Crystal, Space group, Method, Result
CuAuH2Se2, "P2/c, #13", r2SCAN+D4, frequency of the lowest-lying optic mode at the zone centre 21 cm⁻¹; highest optical phonon frequency for q → 0 including the nonanalytic term 1917 cm⁻¹
BiTeI, "Pnma, #62", r2SCAN+rVV10, frequency of the lowest-lying optic mode at the zone centre 19 cm⁻¹; highest optical phonon frequency for q → 0 including the nonanalytic term 153 cm⁻¹; mean infrared-active phonon frequency 49 cm⁻¹
Sn6TaOF15, "Cc, #9", r2SCAN+rVV10, frequency of the lowest-lying optic mode at the zone centre 25 cm⁻¹; highest optical phonon frequency for q → 0 including the nonanalytic term 872 cm⁻¹; minimum eigenvalue of the static dielectric tensor 13.17
Zr2Cu, I4/mcm, r2SCAN, frequency of the lowest-lying optic mode at the zone centre -30 cm⁻¹; highest Γ-point phonon frequency without LO–TO splitting 240 cm⁻¹
TlNi2S3, "R-3m, #166", r2SCAN+rVV10, frequency of the lowest-lying optic mode at the zone centre 46 cm⁻¹; highest optical phonon frequency for q → 0 including the nonanalytic term 381 cm⁻¹
NaLi2AlF6, "R-3, #148", r2SCAN+rVV10, frequency of the lowest-lying optic mode at the zone centre 138 cm⁻¹; highest optical phonon frequency for q → 0 including the nonanalytic term 718 cm⁻¹
monoclinic LaBiOS2, -, r2SCAN+rVV10, frequency of the lowest-lying optic mode at the zone centre 31 cm⁻¹; highest optical phonon frequency for q → 0 including the nonanalytic term 546 cm⁻¹; mean infrared-active phonon frequency 73 cm⁻¹
CdSn4Te5, "P3m1, #156", r2SCAN+rVV10, frequency of the lowest-lying optic mode at the zone centre 20 cm⁻¹; highest optical phonon frequency for q → 0 including the nonanalytic term 173 cm⁻¹
ScInS2, R-3m, r2SCAN+rVV10, frequency of the lowest-lying optic mode at the zone centre 45 cm⁻¹; highest optical phonon frequency for q → 0 including the nonanalytic term 368 cm⁻¹
Bi2O2(TeO3), "Cm, #8", r2SCAN+rVV10, frequency of the lowest-lying optic mode at the zone centre -16 cm⁻¹; highest optical phonon frequency for q → 0 including the nonanalytic term 769 cm⁻¹
BaGeF6, "R-3m, #166", r2SCAN+rVV10, frequency of the lowest-lying optic mode at the zone centre -49 cm⁻¹; highest optical phonon frequency for q → 0 including the nonanalytic term 659 cm⁻¹
MgGaAlSe4, "I-4, #82", r2SCAN+rVV10, frequency of the lowest-lying optic mode at the zone centre 83 cm⁻¹; highest optical phonon frequency for q → 0 including the nonanalytic term 393 cm⁻¹
matlockite-type PbIF, -, r2SCAN+rVV10, frequency of the lowest-lying optic mode at the zone centre 41 cm⁻¹; highest optical phonon frequency for q → 0 including the nonanalytic term 334 cm⁻¹; minimum eigenvalue of the static dielectric tensor 9.73
Rb2AuBi, "Cmcm, #63", r2SCAN+rVV10, frequency of the lowest-lying optic mode at the zone centre 28 cm⁻¹; highest optical phonon frequency for q → 0 including the nonanalytic term 155 cm⁻¹
LaSeCl, Pnma, r2SCAN+rVV10, frequency of the lowest-lying optic mode at the zone centre 64 cm⁻¹; highest optical phonon frequency for q → 0 including the nonanalytic term 261 cm⁻¹; mean infrared-active phonon frequency 123 cm⁻¹
Tl4SnS3, "P4/ncc, #130", r2SCAN+rVV10, frequency of the lowest-lying optic mode at the zone centre -112 cm⁻¹; highest optical phonon frequency for q → 0 including the nonanalytic term 283 cm⁻¹
Bi2InS4I, C2/m, r2SCAN+rVV10, frequency of the lowest-lying optic mode at the zone centre 40 cm⁻¹; highest optical phonon frequency for q → 0 including the nonanalytic term 291 cm⁻¹; mean infrared-active phonon frequency 78 cm⁻¹
Ac2SnTe4Se3, "Ama2, #40", r2SCAN+rVV10, frequency of the lowest-lying optic mode at the zone centre 12 cm⁻¹; highest Γ-point phonon frequency without LO–TO splitting 179 cm⁻¹
LiTl2YCl6, "Fm-3m, #225", r2SCAN+rVV10, frequency of the lowest-lying optic mode at the zone centre -56 cm⁻¹; highest optical phonon frequency for q → 0 including the nonanalytic term 332 cm⁻¹
AgScS2, "C222_1, #20", r2SCAN+rVV10, frequency of the lowest-lying optic mode at the zone centre 26 cm⁻¹; highest optical phonon frequency for q → 0 including the nonanalytic term 381 cm⁻¹
BaLa2S4, "I-42d, #122", r2SCAN+rVV10, frequency of the lowest-lying optic mode at the zone centre 77 cm⁻¹; highest optical phonon frequency for q → 0 including the nonanalytic term 304 cm⁻¹
zinc-blende LiI, F-43m, r2SCAN+rVV10, frequency of the lowest-lying optic mode at the zone centre 272 cm⁻¹; highest optical phonon frequency for q → 0 including the nonanalytic term 338 cm⁻¹; mean infrared-active phonon frequency 272 cm⁻¹
LiSrAlSb2, "I-4m2, #119", r2SCAN+rVV10, frequency of the lowest-lying optic mode at the zone centre 71 cm⁻¹; highest optical phonon frequency for q → 0 including the nonanalytic term 359 cm⁻¹; mean infrared-active phonon frequency 81 cm⁻¹
Bi4Te2O9Br2, "P4mm, #99", r2SCAN+rVV10, frequency of the lowest-lying optic mode at the zone centre -40 cm⁻¹; highest optical phonon frequency for q → 0 including the nonanalytic term 771 cm⁻¹